Simulation summary

MgCd3S3Se (space group Pm)
functional: optB88-vdW
CBM effective mass: 0.14 m₀

CsRbK2Au2Sb2 (space group Pm)
functional: r2SCAN
CBM effective mass: 0.44 m₀

Ba4SiGe3O12 (space group P1)
functional: PBEsol
CBM effective mass: 0.44 m₀

K2PdS3 (space group C2/m)
functional: r2SCAN+rVV10
remark: doubtful
CBM effective mass: 2.36 m₀

LaY5Sc2O12 (space group P1)
functional: PBEsol
CBM effective mass: 0.59 m₀

In3Ga2Al2P7 (space group R3m)
functional: PBEsol
CBM effective mass: 0.19 m₀

AgCuAl2O4 (space group P-6m2)
functional: r2SCAN
CBM effective mass: 0.79 m₀

LaAlGa2O6 (space group R-3)
functional: TM
CBM effective mass: 0.41 m₀

BeZn4STe4 (space group I-4)
functional: r2SCAN+D3(BJ)
CBM effective mass: 0.15 m₀

Zn2HfSnO6 (space group P2_1/c)
functional: TASK
CBM effective mass: 0.33 m₀

NaAlS2 (space group P-4m2)
functional: r2SCAN
CBM effective mass: 0.31 m₀

Ir4P4Te3S (space group R3)
functional: LDA
CBM effective mass: 0.58 m₀